Computed values

gas-phase dissociation GeH2(NMe2)2 → GeH2(NMe2) + NMe2; B2GP-PLYP-D3(BJ)//ωB97X-D3(BJ) (remark: not checked against measurements); BDE(0 K) 3.03 eV
pristine copper (111) substrate, surface Cu atom (bonded to 9 Cu, and to Co of the adsorbate; level with the adsorbate-free surface's top heavy atom) beside intact adsorbed CoCp(CO)2, coverage 1.14 per nm²; r²SCAN+rVV10; smallest bond length d(Cu–Cu) 2.50 Å; longest Cu-Cu bond distance 2.55 Å; Cu(surface)-Co(adsorbate) bond distance 2.69 Å
delta′-NbN [P6₃/mmc, no. 194]; optB88-vdW//rev-vdW-DF2 (remark: not checked against measurements); heat of formation at 298 K from solid niobium and N₂ gas at 1 bar, with harmonic phonons -1.295 eV per atom
amorphous In-Zn mixed oxide with a molar In-to-Zn ratio of 1:3, O atom (bonded to 1 In and 3 Zn; 2.91 Å from the defect) at an O vacancy holding two H (charge +2; as one H on metal and a hydroxyl; the missing O was bonded to 1 In and 3 Zn; nearest metals Zn at 1.9 Å, Zn at 1.9 Å, In at 2.4 Å, Zn at 2.5 Å and Zn at 3.0 Å); HSE06 on r²SCAN geometries (remark: such values missed their lab check; a learned potential made the glass); NQCC C_Q for ¹⁷O -1.33 MHz
Si substituting for Cu at the coincidence interface of Al-terminated θ-CuAl2(001) with O-terminated α-quartz SiO2(0001), one solute atom per 1.08 nm², matched at 3:5 surface cells, rotated by 15°, SiO2 strained by 3.5% and -0.4%; r²SCAN (remark: not checked against measurements; an idealized interface, with no sites tried inside the SiO2; the partner has distorted; the conductor would break within itself first; the fracture surfaces are metastable; the bare oxygen-rich face may have a lower form); E_seg^FS, substitutional solute from bulk CuAl₂ to the CuAl₂ fracture surface (negative = bound) -0.11 eV
InGaZnO₄ in the amorphous phase, O atom (bonded to 3 In and 1 Zn; 3.36 Å from the defect) at an O vacancy (charge +2; the missing O was bonded to 2 In and 2 Zn; nearest metals Zn at 2.2 Å, In at 2.4 Å, In at 2.4 Å, Ga at 3.0 Å and Zn at 3.5 Å); HSE06 on r²SCAN geometries (remark: such values missed their lab check; a learned potential made the glass; includes a lasting rearrangement of the glass); NQCC C_Q for ¹⁷O 2.04 MHz
amorphous In-Ga mixed oxide with a molar In-to-Ga ratio of 1:5, O atom (bonded to 1 In and 2 Ga at 1.80 to 2.22 Å), defect-free, quenched sample 1; r²SCAN (remark: such values missed their lab check; a learned potential made the glass); NQCC C_Q for ¹⁷O 5.59 MHz; quadrupole asymmetry parameter η 0.68
amorphous SiO2 with 4.1 OH per nm², reaction O-H* + Hf(OiPr)4 → O-Hf(OiPr)3* + iPrOH (Hf(OiPr)4 = tetraisopropoxohafnium) at a full inhibitor layer of bis(dimethylamino)dimethylsilane (bound by SiMe2(NMe2)2 + H* → SiC4H12N* + C2H7N; 2.1 per nm²), 1.45 nm² cell; optB88-vdW//r²SCAN+rVV10 (remark: not checked against measurements; one patch of a glass that a learned potential made; the separated products may be too high; the slab has a lower form); overall reaction energy, separated reactants to separated products -0.56 eV
Cl-terminated (1̄11) surface of monoclinic HfO₂ with 9.2 Cl atoms per nm², reaction HfBr4* → Hf vacancy + HfBr4(g) at a top Hf atom (originally bonded to 4 O and 3 Cl), 1.31 nm² cell; r²SCAN+rVV10 (remark: not checked against measurements; includes the strain of a crowded layer; may include a rearrangement of the surface); energy required for desorption of the etch product 1.54 eV
splitting of surface-bound Pt(PF₃) into one platinum adatom and adsorbed PF₃ on the silicon-terminated (011) face of PtSi (unit-cell edges b < a < c); optB88-vdW//rev-vdW-DF2 (remark: this method puts whole depositions too far uphill); ΔE_rxn (species adsorbed separately) 1.40 eV
P21/c monoclinic phase of Hf₀.₅Zr₀.₅O₂ with Ga dopants at 6.25% of cation sites and charge-neutralizing O vacancies at 1.56% of sites, clamped to the polar phase's (111) plane at +3% biaxial strain, in its own lowest orientation, one quasi-random Hf15Zr15Ga2O63 cell; r²SCAN (remark: not checked against measurements); shortest pseudocubic lattice parameter 4.994 Å; middle pseudocubic lattice parameter 5.171 Å; largest pseudocubic lattice parameter 5.314 Å
gas-phase oxidative addition of HCl to RhCl(CO) to form RhHCl₂(CO); ωB97M-V//ωB97X-D3(BJ); Eckart tunnelling correction κ (triplet path, highest transition state, 100 °C) 1.4; Eckart tunnelling correction κ (triplet path, highest transition state, 200 °C) 1.2; Eckart tunnelling correction κ (triplet path, highest transition state, 300 °C) 1.1; Eckart tunnelling correction κ (triplet path, highest transition state, 400 °C) 1.1